Calculated properties

With DFT (PBEsol), we obtain for the neutral Fe_{Pd} defect in intermetallic FePd in R3̄m (32-atom cell) a mean outward shift of the defect site's first shell of neighbours of -0.032 Å and a largest shift of a host atom of 0.044 Å. With DFT (PBE), we obtain for the neutral V_{In} defect in HInO₂ in Pmn2₁ (32-atom cell) a mean outward shift of the defect site's first shell of neighbours of 0.156 Å and a largest shift of a host atom of 0.237 Å. With r2SCAN meta-GGA, we obtain for the neutral P_{In} defect (site 3 of 4) in In₄Ga₃P₆As in Cm (28-atom cell) a mean outward shift of the defect site's first shell of neighbours of -0.111 Å and a largest shift of a host atom of 0.292 Å. Calculations on the neutral V_{Al} defect (site 4 of 4) in ordered AlAs₀.₂₅Sb₀.₇₅ in Cm (32-atom cell) with DFT (PBEsol) yield a mean outward shift of the defect site's first shell of neighbours of -0.380 Å and a largest shift of a host atom of 0.417 Å. Calculations on a neutral Ni vacancy in RbNiCl3 in P63/mmc (30-atom cell) with r2SCAN meta-GGA (remark: not the ground state) yield a mean outward shift of the defect site's first shell of neighbours of 0.166 Å and a largest shift of a host atom of 0.234 Å. Calculations on a neutral Al vacancy (next to 1 As and 3 Sb) in Al2AsSb in P3m1 (36-atom cell) with DFT (PBE) yield a mean outward shift of the defect site's first shell of neighbours of -0.311 Å and a largest shift of a host atom of 0.365 Å. Calculations on the neutral Ag_{Na} defect in sodium silver selenide (NaAgSe) in P4/nmm (24-atom cell) with DFT-LDA yield a mean outward shift of the defect site's first shell of neighbours of -0.036 Å and a largest shift of a host atom of 0.150 Å. With DFT (PBEsol), we obtain for the neutral Au_{Mg} defect in CsCl-type MgAu (32-atom cell) a mean outward shift of the defect site's first shell of neighbours of 0.059 Å and a largest shift of a host atom of 0.059 Å. Calculations on the neutral V_{H} defect in gamma-MgH₂ (24-atom cell) with r2SCAN meta-GGA yield a mean outward shift of the defect site's first shell of neighbours of 0.010 Å and a largest shift of a host atom of 0.047 Å. With DFT-LDA, we obtain for the neutral V_{Al} defect in ordered Sc₀.₇₅Al₀.₂₅N in Cmmm (32-atom cell) a mean outward shift of the defect site's first shell of neighbours of 0.186 Å and a largest shift of a host atom of 0.196 Å. Calculations on the neutral V_{Al} defect (site 2 of 3) in ordered In₀.₅Al₁.₅O₃ in R3 (40-atom cell) with DFT (PBEsol) yield a mean outward shift of the defect site's first shell of neighbours of 0.175 Å and a largest shift of a host atom of 0.200 Å. Calculations on the neutral Ta_{Mo} defect in MoTaS₂Se₂ in P6̄m2 (24-atom cell) with PBE+D3(BJ) yield a mean outward shift of the defect site's first shell of neighbours of 0.031 Å and a largest shift of a host atom of 0.031 Å. Calculations on a neutral As vacancy in NiAs-type AlAs in P63/mmc (72-atom cell) with r2SCAN meta-GGA yield a mean outward shift of the defect site's first shell of neighbours of 0.242 Å and a largest shift of a host atom of 0.243 Å. With DFT (PBEsol), we obtain for the neutral V_{O} defect (next to 1 In, 1 Nb and 1 Sc) in scandium indium niobium oxide (ScInNb₂O₈) in P2 (24-atom cell) a mean outward shift of the defect site's first shell of neighbours of -0.151 Å and a largest shift of a host atom of 0.956 Å. Calculations on the neutral V_{Sb} defect (site 3 of 3) in ordered Ga₀.₅Al₀.₅As₀.₂₅Sb₀.₇₅ in Pm (32-atom cell) with r2SCAN meta-GGA yield a mean outward shift of the defect site's first shell of neighbours of -0.323 Å and a largest shift of a host atom of 0.878 Å. With DFT (PBE), we obtain for the neutral B_{Si} defect in Ti₆BSi₂ in P6̄2m (27-atom cell) a mean outward shift of the defect site's first shell of neighbours of -0.083 Å and a largest shift of a host atom of 0.091 Å. With DFT (PBE), we obtain for a neutral Nb vacancy (next to 3 C and 3 N) in Nb2WCN2 in P3m1 (24-atom cell) a mean outward shift of the defect site's first shell of neighbours of 0.068 Å and a largest shift of a host atom of 0.124 Å. Calculations on a neutral As-on-Al antisite in Ga2AlAs3 in P3m1 (24-atom cell) with DFT (PBEsol) yield a mean outward shift of the defect site's first shell of neighbours of 0.108 Å and a largest shift of a host atom of 0.127 Å. With r2SCAN meta-GGA, we obtain for the neutral V_{Al} defect (site 3 of 3) in Al₆P₅N in P31m (36-atom cell) (remark: doubtful: the result may have an error that comes from the set-up or the analysis) a mean outward shift of the defect site's first shell of neighbours of 0.287 Å. Calculations on the neutral V_{K} defect in potassium telluride (K₂Te) in Fm3̄m (24-atom cell) with r2SCAN meta-GGA yield a mean outward shift of the defect site's first shell of neighbours of 0.112 Å and a largest shift of a host atom of 0.124 Å. Calculations on the neutral V_{Cd} defect in cadmium sulfide (CdS) in I4̄m2 (under +2% of biaxial strain in the (001) plane, 32-atom cell) with DFT (PBE) yield a mean outward shift of the defect site's first shell of neighbours of -0.016 Å and a largest shift of a host atom of 0.071 Å. Calculations on the neutral V_{Ti} defect (site 3 of 3) in Ti₃NbCN₃ in R3m (32-atom cell) with DFT (PBEsol) yield a mean outward shift of the defect site's first shell of neighbours of 0.079 Å and a largest shift of a host atom of 0.107 Å. With PBE+D3(BJ), we obtain for a neutral Zr-on-Hf antisite (site 3 of 3) in Hf3ZrSe5Te3 in Pm (24-atom cell) a mean outward shift of the defect site's first shell of neighbours of 0.019 Å and a largest shift of a host atom of 0.029 Å. With DFT (PBEsol), we obtain for the neutral Si_{Ni} defect in ruthenium nickel silicide (RuNi₂Si₆) in Immm (36-atom cell) a mean outward shift of the defect site's first shell of neighbours of 0.128 Å and a largest shift of a host atom of 0.175 Å.